First-principles data

Calculations on the band of the symmetric Si-C stretch of CH3 bonded to Si (mixed with the symmetric Si-O stretch of O bonded to two Si; one mode per cell) at the reacting site before the step O-SiMe3* + SiH2(NEt2)2 → O-SiH2(NEt2)* + SiMe3(NEt2) (earlier: SiMe3(NMe2) binds at O-H and loses NMe2 as HNMe2) on hydroxylated α-cristobalite SiO2(101) (single silanols, 4.9 OH/nm²) (1.6 nm² cell) with PBEsol (remark: not checked against measurements; less sure, as it couples to atoms that were held) yield an IIR per cell (E ⊥ surface) of 5.6 km/mol.